Simulation summary

Crystal, Space group, Functional, Formation energy per atom [eV/atom]
rubidium dimolybdate, No. 15, DFT (r2SCAN), -2.23
Li2InGaS4, No. 4, DFT (r2SCAN), -1.16
CuZr2S4, No. 227, DFT (r2SCAN), -1.55
Ca3Sb4O13, No. 160, DFT (r2SCAN), -2.11
zirconium monogermanide, No. 62, DFT (r2SCAN), -0.88
ScGeSbO6, No. 149, DFT (r2SCAN), -2.29
Na2ThAs2, Pnma, DFT (r2SCAN), -0.92
calcium zirconium borate, No. 148, DFT (r2SCAN), -3.17
RaAl2Ge2, No. 139, DFT (r2SCAN), -0.44
Pt2CuGa, No. 123, DFT (r2SCAN), -0.46
Nd3YTi4O14, R-3m, DFT (r2SCAN), -3.58
CeIr2Si2, I4/mmm, DFT (r2SCAN), -1.13
KLiO2, No. 194, DFT (r2SCAN), -1.31
NaSi(CN2)N, Pbca, DFT (r2SCAN), -0.72
CaAuSb, No. 186, r2SCAN+rVV10, -0.91
LiCd2InTe4, No. 121, r2SCAN+rVV10, -0.63